{"compound": "Zr + Ba system (two neutral atoms in free space)", "system": "in the lowest electronic state located", "method": "scalar-relativistic r2SCAN", "HOMO level at 0.35 Å separation [eV]": -4.82, "HOMO level at 0.4 Å separation [eV]": -4.41, "HOMO level at 0.45 Å separation [eV]": -3.63, "HOMO level at 0.5 Å separation [eV]": -3.97, "HOMO level at 0.6 Å separation [eV]": -3.23, "HOMO level at 0.7 Å separation [eV]": -3.20}
{"compound": "an isolated pair of neutral N and Ca atoms", "system": "lowest electronic state found, relative to the separate atoms", "method": "scalar-relativistic ωB97M-V", "remark": "not checked against measurements", "interaction energy at a separation of 0.9 Å [eV]": 39.73, "interaction energy at a separation of 1 Å [eV]": 22.97, "interaction energy at a separation of 1.1 Å [eV]": 13.50, "interaction energy at a separation of 1.2 Å [eV]": 8.014, "interaction energy at a separation of 1.3 Å [eV]": 4.625, "interaction energy at a separation of 1.4 Å [eV]": 2.365}